## amorphous Ga-Zn-O with Ga:Zn = 1:2, Zn atom (bonded to 4 O; 3.62 Å from the defect) at interstitial H (charge -1; as a hydroxyl; nearest metals Ga at 2.3 Å, Zn at 2.4 Å, Ga at 2.6 Å, Ga at 2.7 Å and Zn at 2.8 Å)
r²SCAN results
remark: such values missed their lab check; a learned potential made the glass; it may ionize in a larger cell; metals trap two of the electrons, and in HSE06 such forms are almost never as stable as charge +1
⁶⁷Zn quadrupolar coupling constant C_Q: 16.0 MHz
EFG asymmetry parameter η: 0.83